Calculations on Pb2Sn2MgS5 (R3m) with MACE-MPA-0 (machine-learned potential) (remark: without LO-TO splitting) yield a highest optical phonon frequency at Γ of 266 cm⁻¹.
Calculations on triclinic Ag7Al (P-1) with PET-MAD-S 1.6 (machine-learned potential) (remark: without LO-TO splitting) yield a highest optical phonon frequency at Γ of 195 cm⁻¹.
Calculations on Sn4As3P (Pm-3m) with PET-OMat-S (machine-learned potential) (remark: without LO-TO splitting) yield a highest optical phonon frequency at Γ of 156 cm⁻¹.
Calculations on orthorhombic Co5Pt6 (Immm) with EAM (force field) (remark: doubtful: it relaxed to a cell whose proportions differ from the given one's by over 8%; without LO-TO splitting) yield a highest optical phonon frequency at Γ of 267 cm⁻¹.